Calculated properties

## Sc6SnGeS4 (C2/m)
WC results
remark: doubtful: it includes the strain energy of another functional's geometry
ΔH<sub>mix</sub> relative to Sc<sub>3</sub>GeS<sub>2</sub> (P-3m1) and Sc<sub>3</sub>SnS<sub>2</sub> (P-3m1): 37.53 meV/atom

## (100) ordered In<sub>0.5</sub>Al<sub>0.5</sub>As<sub>0.5</sub>Sb<sub>0.5</sub> surface (Pmn2<sub>1</sub>), 19.5-Å-thick slab
HSE12 results
calculated energy gap: 1.77 eV

## PtAgBi<sub>2</sub>O<sub>6</sub> (R3)
DFT (PBEsol) results
remark: doubtful: the average over energy may be far from the value at the Fermi level itself, and can even change the other way
electronic DOS in a window of about ±0.4 eV centered on the Fermi energy: 0.306 states/eV per atom

## Cs<sub>2</sub>CdNiF<sub>6</sub> (Fm-3m)
PBEsol+DMFT results
remark: not the ground state
calculated energy gap: 6.63 eV

## ordered YIr<sub>2</sub>Ge<sub>1.5</sub>Si<sub>0.5</sub> (P-4m2), neutral V<sub>Si</sub>, supercell size: 40 atoms
mTASK results
electronic DOS in a window of about ±0.4 eV centered on the Fermi energy: 0.423 states/eV per atom

## TiMo2S6 (Cm), sheet, 2 layers
r2SCAN+D3(BJ) results
cleaving energy: 0.48 J/m^2

## CuGaOS (P2<sub>1</sub>/c)
DFT (PBEsol) results
cell volume per atom: 16.7 Å^3/atom

## Ti<sub>3</sub>VC<sub>3</sub> (Cmcm), neutral Ti<sub>i</sub>, 28-atom cell, chemical potentials of the pure elements
rev-vdW-DF2 results
remark: doubtful: it includes the strain energy of another functional's geometry
defect formation enthalpy ΔH<sub>f</sub>: 2.10 eV

## PtAu<sub>2</sub> (P-3m1)
r2SCAN meta-GGA results
electronic DOS in a window of about ±0.4 eV centered on the Fermi energy: 0.409 states/eV per atom

## antiperovskite Y<sub>3</sub>AlC, B<sub>C</sub>, site fraction 1/8
HSE06 hybrid DFT results
remark: doubtful: it includes the strain energy of another functional's geometry
energy of substitution: 1.77 eV

## CaZnP (C2/m), (110) surface, 14.9 Å film
r2SCAN meta-GGA results
calculated energy gap: 0.00 eV

## Ag<sub>2</sub>In (P-62m)
GAM results
remark: doubtful: the k-mesh, or the interpolation on it, may be too coarse
electronic DOS in a window of about ±0.4 eV centered on the Fermi energy: 0.292 states/eV per atom

## (010) LaCo<sub>2</sub>Zn<sub>5</sub> surface (Immm), 10.8-Å-thick slab
HSE06 hybrid DFT results
remark: doubtful: it includes the strain energy of another functional's geometry
surface energy: 1.16 J/m^2

## HoCu2In (Fm-3m)
DFT (PBEsol) results
electronic DOS in a window of about ±0.2 eV centered on the Fermi energy: 2.158 states/eV per atom
average Fermi velocity: 1.350 10⁵ m/s
electron spin polarization in an energy window around E<sub>F</sub>: -78.97 %
maximum spin magnetic moment on a single atom: 3.641 μB

## (11-20) MgPbSnSe<sub>3</sub> surface (P3m1), 6.2-Å-thick slab
WC results
ionisation energy: 4.63 eV

## CdAl<sub>4</sub>As<sub>4</sub>Se (R3m)
DFT (PBEsol) results
lowest q = 0 optical phonon frequency ν<sub>opt</sub> (minus sign if imaginary): 35.04 1/cm

## HfVBr<sub>6</sub> (P-31m)
PBEsol+DMFT results
largest screened d-shell local moment in the paramagnetic phase: 2.936 μB
largest instantaneous d-electron local moment: 3.060 μB

## (0001) Hf<sub>2</sub>Se surface (P6<sub>3</sub>/mmc), 12.2-Å-thick slab
r2SCAN+SOC results
calculated energy gap: 0.00 eV

## Hf<sub>6</sub>InN (R-3), P<sub>N</sub>, site fraction 1/4
DFT (PBEsol) results
energy of substitution: 2.40 eV

## (110) FePt<sub>4</sub>Pd<sub>4</sub> surface (I4/mmm), 5.8-Å-thick slab
DFT (PBEsol) results
surface energy: 1.96 J/m^2

## (100) BaMg<sub>5</sub>Pt<sub>2</sub> surface (Immm), 10.8-Å-thick slab
DFT (PBEsol) results
remark: doubtful
electronic DOS in a window of about ±0.2 eV centered on the Fermi energy: 0.436 states/eV per atom

## Ag<sub>2</sub>SbTe<sub>2</sub>Se (Cm), neutral V<sub>Se</sub>, 36-atom cell, chemical potentials of the pure elements
PET-MAD-S 1.6 (machine-learned potential) results
defect formation enthalpy ΔH<sub>f</sub>: 0.55 eV

## LaYMo<sub>2</sub>N<sub>6</sub> (Pm)
HSE06 hybrid DFT results
calculated energy gap: 2.28 eV

## (010) AgH<sub>3</sub>NBr surface (P2<sub>1</sub>/m), 11.8-Å-thick slab
HSE06 hybrid DFT results
ionisation energy: 6.01 eV